Formula; Space group; System; Theory; Remark; Result
an O vacancy holding one H in amorphous InGaZnO4 (cooled at 270 K/ps); -; mean over sites, Fermi level at the conduction band minimum, against ½O2 and ½H2; r2SCAN; "a learned potential made the glass; not checked against measurements"; formation energy (charge +1) 3.07 eV
γ-TiH; P42/mmc; r2SCAN structure; LAK + Boltzmann transport with a constant mean free path; "not checked against measurements; the lattice has imaginary phonons at 295 K in one or more functionals"; "transverse orbital magnetoresistance Δρ/ρ (averaged over three axes, with field times mean free path at 100 T nm) 1.2 %; transverse orbital magnetoresistance Δρ/ρ (averaged over three axes, with field times mean free path at 1000 T nm) 40 %; longitudinal orbital magnetoresistance Δρ/ρ (averaged over three axes, with field times mean free path at 100 T nm) 0.17 %; longitudinal orbital magnetoresistance Δρ/ρ (averaged over three axes, with field times mean free path at 1000 T nm) 5.4 %"
clean GaN(10-10); -; band of the O-H stretch of OH bonded to Ga (one mode per cell) at the reacting site after the step H2O(g) → OH* + H* (at two bonded surface atoms (bare Ga and bare N)), supercell cross-section 1.3 nm²; rev-vdW-DF2; the product may have lower forms; harmonic wavenumber 3615 cm-1
an isolated pair of neutral Mn and Re atoms; -; lowest electronic state found, spin-unrestricted; scalar-relativistic PBE0; unlike r2SCAN's; net number of unpaired spins (0.45 Å apart) 4
YRe2; P63/mmc; r2SCAN-relaxed structure; LAK + Boltzmann transport with a constant mean free path; "the same calculation in r2SCAN missed its lab check; the mean Hall coefficient's sign depends on the scattering that is assumed"; "ordinary weak-field Hall coefficient at 295 K (negative if electron-like) (field along a) -2.47 ×10⁻¹⁰ m³/C; ordinary weak-field Hall coefficient at 295 K (negative if electron-like) (field along c) 1.09 ×10⁻¹⁰ m³/C; ordinary weak-field Hall coefficient at 295 K (negative if electron-like) (averaged over directions) -1.28 ×10⁻¹⁰ m³/C"
gas-phase ion-pair formation e⁻ + SnCl2(SMe2) → SnCl(SMe2)⁺ + Cl⁻ + e⁻; -; -; ωB97M-V//ωB97X-D3(BJ); not checked against measurements; thermochemical threshold energy at 0 K 6.65 eV
I-loss channel forming CH2Br⁻ in DEA to gaseous CH2BrI; -; -; CCSD(T)//ωB97X-D3(BJ); not checked against measurements; thermochemical threshold energy at 0 K 1.20 eV
near-interfacial (V_O + H) defect in the a-Al2O3/bixbyite In2O3(001) heterostructure; -; at a depth of 0.1 Å in amorphous Al2O3 from interface 1; HSE06; "one site in one model; a nearby site is lower; a lower state of another sort isn't counted; a lower structure may be missing; the passivant doesn't stay bonded at the defect; not checked against measurements"; "binding energy (positive if bound) relative to interstitial H 4.9 Å into the amorphous Al2O3 (Fermi level at the VBM of bixbyite In2O3) 0.08 eV; binding energy (positive if bound) relative to interstitial H 4.9 Å into the amorphous Al2O3 (Fermi level at mid-gap of bixbyite In2O3) 0.08 eV; binding energy (positive if bound) relative to interstitial H 4.9 Å into the amorphous Al2O3 (Fermi level at the CBM of bixbyite In2O3) 0.43 eV"
reaction Mo(PhMe)2(g) + 28 N2O(g) → Mo(s) + 14 CO2(g) + 8 H2(g) + 28 N2(g); -; -; optB88-vdW//rev-vdW-DF2; this method missed its lab check, putting depositions too far uphill; "electronic reaction energy -65.77 eV; reaction free energy with each gas at 1 bar (200 °C) -82.56 eV; reaction free energy with each gas at 1 bar (300 °C) -85.52 eV; reaction free energy with each gas at 1 bar (400 °C) -88.54 eV"
EtCOOH adsorbed on bare α-MoO3(010); -; adsorbed without dissociation, 0.77/nm²; r²SCAN+rVV10; -; "shortest hydrogen bond (O-H···O, from the adsorbate's H to the acceptor) 1.89 Å; largest change in C-O bond length on adsorption -0.019 Å; largest change in C-C bond length on adsorption 0.016 Å"
Co; Fm-3m; sulfur substitutional (S_{Co}); PBEsol; the same calculation in RPBE missed its lab check; isotropic principal value of the elastic dipole (positive if it expands the crystal) 0.6 eV
cassiterite (SnO2); -; tungsten incorporated on the tin sublattice (W_{Sn}); HSE06; "spin-orbit coupling matters here, and is left out; less sure for a partly filled d or f shell; the host's gap may be too narrow"; "transition level above valence band (+2/+1) 1.96 eV; transition level below conduction band (+2/+1) 0.90 eV"
amorphous indium zinc oxide with an atomic In:Zn ratio of 2:1; -; "O atom (bonded to 4 In; 3.07 Å from the defect) at an O vacancy (charge +2; the missing O was bonded to 4 In; nearest metals In at 2.0 Å, In at 2.1 Å, In at 2.3 Å, In at 2.6 Å and In at 3.4 Å)"; r2SCAN; "such values missed their lab check; a learned potential made the glass"; "quadrupole coupling C_Q of ¹⁷O -2.41 MHz; field-gradient asymmetry η 0.82"
pair of neutral Fe and Cu atoms in vacuum; -; lowest-energy state found, with respect to the isolated atoms; scalar-relativistic r²SCAN; not checked against measurements; interaction energy (2 Å apart) -1.371 eV
AlMeCl2 adsorbed on hydroxylated anatase TiO2(001), with 4.7 terminal OH per nm²; -; coverage 0.78 per nm², intact; RPBE-D3//r²SCAN+rVV10; "not checked against measurements; the real surface's reconstruction is left out; counts from the monomer, though the vapour can be largely dimers"; adsorption energy (negative if bound) -1.66 eV
Ir; Fm-3m; bromine interstitial migration, highest-energy transition state of 3D migration, Br neighboring 6 Ir, host Ir off-site; r2SCAN; rough, from a coarse k-mesh; relaxation volume 30.5 Å³
Janus WSSe monolayer (Se-W-S, S facing up) on a single WSe2 layer in AbA CbC registry; -; stacking sequence read from the bottom up, capital letters denote anions, lattice-matched by strain; LDA; not checked against measurements; "valence band maximum relative to the vacuum above -5.933 eV; conduction band minimum relative to the vacuum above -4.528 eV"
OH-terminated amorphous SiO2 (4.1 OH nm⁻²); -; "band of the rock of CH3 bonded to N (the higher in wavenumber of 2 such; 3 modes per cell) at the reacting site before the step O-H* + O-Hf(NEtMe)3* → (O)2Hf(NEtMe)2* + HNEtMe (earlier: Hf(NEtMe)4 binds at O-H and loses NEtMe as HNEtMe), supercell cross-section 1.5 nm²"; r²SCAN+rVV10; "not checked against measurements; one small patch, and a learned potential made the glass"; infrared intensity (per cell, field normal to the surface) 19 km/mol
Hf0.5Zr0.5O2:Al (Pca2₁, 6.25% cation-site substitution, 1.56% of O sites vacant for charge balance); -; (001) film, in-plane biaxial strain -3%, a single quasi-random Hf15Zr15Al2O63 configuration, best (lowest) unconstrained path found for reversing P in 32 f.u.; r²SCAN+rVV10; not checked against measurements; switching barrier 30.8 meV per formula unit
the reaction MoCl2* + H* → MoCl* + HCl* on Si-terminated hexagonal MoSi2(10-11); -; -; harmonic transition-state theory on optB88-vdW//rev-vdW-DF2; "the same calculation in rev-vdW-DF2 missed its lab check on barriers; the saddle is only one stage's, and another may be higher; the path may not begin at the reactant's pose; DFT didn't follow the whole path"; log10 of the backward rate constant in s⁻¹ (300 °C, per site at unit coverages) 11.0
cyclo-C(CH2CH3)CH2CHCHCHCH adsorbed on Ru(10-15); -; -; r²SCAN+rVV10//rev-vdW-DF2; the same calculation in rev-vdW-DF2 missed its lab check; formation energy (against CH4(g) and H2(g)) 5.24 eV
AlN, layered hexagonal, buckling suppressed by constraint, cation-site dopants Mg (16.7%) and Hf (16.7%); -; zero pressure, one Al32Mg8Hf8N48 SQS; r²SCAN+rVV10; not checked against measurements; "lattice constant a 3.411 Å; lattice constant c 4.278 Å"
*MoOI → *MoI + *O on Mo3Si(110) (Si-terminated); -; -; harmonic transition-state theory on r²SCAN+rVV10//rev-vdW-DF2; the same calculation in rev-vdW-DF2 missed its lab check on barriers; "log10 of the forward rate constant in s⁻¹ (200 °C) 1.5; log10 of the forward rate constant in s⁻¹ (300 °C) 3.5; log10 of the forward rate constant in s⁻¹ (400 °C) 5.0; log10 of the backward rate constant in s⁻¹ (300 °C, per site at unit coverages) 8.1"
formation of [Si(OH)3(OSiH2BH3)]⁻ and CH3COOH from [Si(OH)3(SiH2BH3)]⁻ and CH3C(O)OOH in aqueous solution; -; solutes in molecular (undissociated) form, 1 M in pure water, implicit solvation only; LC-ωPBE-D3(BJ)/SMD//B3LYP-D4; checked against only a few measurements; Gibbs energy of reaction at 25 °C -540.9 kJ/mol